Calculated properties

compound & space group & theory & result \\
\hline
Rh$_{5}$Y$_{3}$B$_{2}$ & P4/mbm, #127 & DFT (r2SCAN) & width of hyperbolic range 0.00 eV; mean interband ε2 from 800 to 2500 nm 33 \\
Y$_{4}$GeSb$_{2}$Te & P2/m, #10 & r2SCAN+rVV10 & plasma frequency 1.99 eV; rms Fermi velocity 5.43 ×10⁵ m/s; resistivity times mean free path 71.3 ×10⁻¹⁶ Ω m²; lowest plasma frequency 1.84 eV; highest plasma frequency 2.26 eV; resistivity times mean free path along best axis 62.9 ×10⁻¹⁶ Ω m² \\
In$_{9}$Zn$_{2}$Ba & P6/mmm, #191 & DFT (r2SCAN) & colour CIELAB (L*) 92; colour CIELAB (a*) 0.00; colour CIELAB (b*) -1; colour CIELAB (C*) 1 \\
C$_{8}$H$_{8}$O$_{2}$S$_{2}$ & P$\bar{1}$, #2 & r2SCAN+SOC & valence spin splitting 0.00 meV; valence spin splitting coefficient α 0.00 eV Å; conduction spin splitting 0.00 meV; conduction spin splitting coefficient α 0.00 eV Å \\
Y3NbAl8 & R3m & DFT (r2SCAN) & interband ε2 (3 eV) 19; interband ε2 (5 eV) 10 \\
PdMoHf$_{2}$ & P4/mmm, #123 & DFT (r2SCAN) & bulk modulus 164 GPa \\
Mg2ZnAsN & P4/mmm & DFT (r2SCAN) & field gradient Vzz (Mg) -3.82 ×10²¹ V/m²; field gradient's asymmetry (Mg) 0.04; quadrupole coupling size (Mg) 18.4 MHz; highest NQR line (Mg) 5.51 MHz; field gradient Vzz (Zn) -12.4 ×10²¹ V/m²; field gradient's asymmetry (Zn) 0.00 \\
C16H36N4NiO4P2S4 & P-1 & r2SCAN+rVV10 & electrons per atom (filled shells, S 3p) 4.5; band centre from the valence band top (filled shells, S 3p) -2.85 eV \\
Au$_{3}$Pd$_{9}$La & C2/m, #12 & DFT (r2SCAN) & reflectance (450 nm) 53 %; reflectance (550 nm) 56 %; reflectance (633 nm) 57 %; reflectance (650 nm) 57 % \\
Bi$_{3}$Sn & Pmmn, #59 & r2SCAN+rVV10 & formation energy 0.06 eV per atom \\
Eu$_{2}$GeI$_{6}$ & P$\bar{3}$1m, #162 & r2SCAN+rVV10 shifted to the HSE06 gap & refractive index at long wavelengths 2.07; electronic permittivity 4.28; refractive index at 589 nm 2.15; birefringence at long wavelengths 0.064; birefringence at 589 nm 0.088; Abbe number 16 \\
Ga$_{2}$RhLa$_{2}$ & C2/m, #12 & DFT (r2SCAN) & interband ε2 (3 eV) 12; interband ε2 (5 eV) 7.2 \\